Simulation summary

tetragonal TaPd5Al4 (101) surface [P4/mmm], 11.6 Å thick film | rev-vdW-DF2 | work function φ: 4.33 eV
tetragonal BaIr2BP [I4mm], neutral V_Ir, relative to the pure elements, supercell of 25 atoms | PET-MAD-S 1.6 (machine-learned potential) | defect formation enthalpy ΔH_f: 2.12 eV
trigonal Co3Si2 (10-11) surface [P-3m1], 8.0 Å thick film | PBEsol | mean NN distance: 2.241 Å | film thickness (nucleus to nucleus): 6.573 Å | shortest interatomic distance d_min: 2.206 Å
tetragonal BaMg3La2 (101) surface [P4/mmm], 11.4 Å thick film | BEEF-vdW | N(E) within ~0.2 eV of E_F: 1.317 states/eV per atom
Co3Ni [I4/mmm], (100) surface, 7.0 Å film | PBEsol | N(E) within ~0.2 eV of E_F: 1.143 states/eV per atom | near-E_F spin polarization: -73.82 % | largest local spin magnetic moment μ_spin: 1.893 μB
rhombohedral Ba2PtCu [R3m], Zr_Ba (site 1 of 2), 1 out of 14 | MACE-MPA-0 (machine-learned potential) | substitution energy: 1.10 eV
trigonal Pd2Ag7 (10-10) surface [P-31m], 8.5 Å thick film | GAM (remark: doubtful: it includes the strain energy of another functional's geometry) | surface energy γ: 0.90 J m-2
tetragonal RaAgSF [P4/nmm], Hg_Ag, 1 out of 8 | optB88-vdW (remark: doubtful: it includes the strain energy of another functional's geometry) | substitution energy: 0.97 eV
2H-TaSe2 [P63/mmc], O substituting for Se, 1 in 16 | LDA (remark: doubtful: the cells may differ in a second way, such as a distortion that only some of them made, so their differences needn't come from the stated change) | N(E) within ~0.4 eV of E_F: 0.635 states/eV per atom
monoclinic Ba2LaCu5S6 [C2/m], N_S (3-fold site), 1 out of 12 | AM05 (remark: doubtful: it includes the strain energy of another functional's geometry) | substitution energy: 2.50 eV
monoclinic Ag2CdSiSeTe3 (010) surface [Cm], 13.1 Å thick film | HSE06 | calculated bandgap: 1.49 eV
Y2NiZn [P4/mmm] | r2SCAN | calculated bandgap: 0.00 eV
Ti4Mo3 [R-3m] | SevenNet-l3i5 (machine-learned potential) (remark: without LO-TO splitting) | maximum zone-center phonon frequency (no LO-TO splitting): 280 cm⁻¹
monoclinic ordered Sn0.6Ge0.4S0.4Se1.6 [Cm], two-dimensional crystal, 1L | HSE06+D3 | calculated smallest valence-to-conduction band gap at the same k-point: 1.148 eV
tetragonal GaNbO4 (110) surface [I4_1md], 9.3 Å thick film | r2SCAN | ionization potential (IP): 8.21 eV
trigonal InAl5N5As [P3m1], neutral V_N (site 2 of 5), relative to the pure elements, supercell of 36 atoms | HSE06 (remark: doubtful: it includes the strain energy of another functional's geometry) | defect formation enthalpy ΔH_f: 6.06 eV
La2Rh3Ge [P63/mmc], (10-10) surface, 14.6 Å film | HSE06 | N(E) within ~0.2 eV of E_F: 0.483 states/eV per atom
tetragonal Pt3CuAl2 [P4/mmm], neutral V_Cu, 24-atom supercell | r2SCAN | N(E) within ~0.4 eV of E_F: 0.300 states/eV per atom
cubic BaSrIn (110) surface [F-43m], 5.8 Å thick film | HSE03 | calculated bandgap: 0.00 eV
MgMnZn6 [Amm2] | AM05 | N(E) within ~0.2 eV of E_F: 0.362 states/eV per atom | near-E_F spin polarization: -26.07 % | largest local spin magnetic moment μ_spin: 2.898 μB
monoclinic ordered ZrW0.5Mo0.5S4 [Pm], neutral V_S (site 2 of 8), relative to the pure elements, supercell of 24 atoms | PET-OMat-S (machine-learned potential) (remark: doubtful: it includes the strain energy of another functional's geometry) | defect formation enthalpy ΔH_f: 2.42 eV
monoclinic BaBiO3 [C2/m], Ag substituting for Bi (site 1 of 2), 1 in 6 | HSE06 | N(E) within ~0.4 eV of E_F: 0.071 states/eV per atom
cubic Fe3Al [Fm-3m], vanadium incorporated on the iron sublattice (next to 4 Al and 4 Fe), 1 out of 24 | PBEsol (remark: doubtful) | substitution energy: 0.16 eV
trigonal Al3PSb2 [P3m1], Si_P (site 2 of 2), 1 out of 8 | r2SCAN+D3(BJ)-ATM+SOC | substitution energy: 1.80 eV